Calculated properties

We ran r2SCAN+rVV10 on the band of the Si-O stretch of O bonded to Ru and Si (mixed with the Si-O stretch of OH bonded to Si; the lower in wavenumber of 2 such; one mode per cell) at the reacting site after the step O-H* + O-Ru(C5H5)* → (O)2Ru* + CpH (earlier: RuCp2 binds at O-H and loses Cp as CpH) on a-SiO2 terminated by OH at an areal density of 4.1 nm⁻² (1.5 nm² cell) (remark: one small patch, and a learned potential made the glass; the product may have lower forms) and found that its mean length of the stretching bonds is 1.615 Å, its Cartesian force constant between the bond's two atoms (along the bond) is 27.0 eV/Å² and its share of the named motion in the band is 63 %.